DFT results

At the RPBE level, B at the Σ5 (310)[001] symmetric tilt grain boundary in fcc Cu (one solute atom per 0.81 nm²) (remark: the same calculation in r2SCAN missed its lab check) shows an energy change on moving the solute from an interstitial site in bulk Cu to the most stable segregation site of -1.30 eV.